DFT results

SnCrS₂ (R3̄m), spiral magnetic structure, 120° turn angle; WC; net magnetic moment μ: 0.00 Bohr magnetons per atom
Ni₃PdPt₂ (P3m1); r2SCAN+rVV10; net magnetic moment μ: 0.59 Bohr magnetons per atom
PbSnFe (Ima2); HSE06; net magnetic moment μ: 0.89 Bohr magnetons per atom
Ir₃FeHf₂ (Cmmm), uniaxial strain ε = -0.75% along [001]; r2SCAN; net magnetic moment μ: 0.45 Bohr magnetons per atom
SnFeMn (Pnma); BEEF-vdW; net magnetic moment μ: 1.92 Bohr magnetons per atom
C6H15Cl3CuN2O (Pna21), at 1 GPa; B1WC; net magnetic moment μ: 0.04 Bohr magnetons per atom
MnK₂Cl₄Br₂ (I4/mmm), uniaxial strain ε = +2.4% along [001]; PBEsol; net magnetic moment μ: 0.33 Bohr magnetons per atom
FeCrTa₂ (Pm3̄m); PBEsol (remark: doubtful); net magnetic moment μ: 0.03 Bohr magnetons per atom
NbV₂TiO₈ (P2/m), at 5 GPa; MS-B86bl; net magnetic moment μ: 0.25 Bohr magnetons per atom
NpN₂ (Fm3̄m); r2SCAN; net magnetic moment μ: 0.33 Bohr magnetons per atom
In₃AuPt₂Gd₃ (P6̄2m), at the lattice parameters of La₃Pt₂AuIn₃; PBEsol; net magnetic moment μ: 2.38 Bohr magnetons per atom
Fe₂Lu₂O₃Se₂ (I4/mmm); SOGGA; net magnetic moment μ: 0.70 Bohr magnetons per atom
MnFeGe2 (P4/mmm), -1.5% biaxial strain in the (100) plane; LDA; net magnetic moment μ: 0.13 Bohr magnetons per atom
USiS (P4/nmm); TM; net magnetic moment μ: 0.59 Bohr magnetons per atom
MnGa2Se4 (I-4), spins 90° spiral; PBEsol+U; net magnetic moment μ: 0.00 Bohr magnetons per atom
GaIr₂Mn₂Ti₂Si (C222), parallel (FM) spin order; PBEsol; net magnetic moment μ: 0.09 Bohr magnetons per atom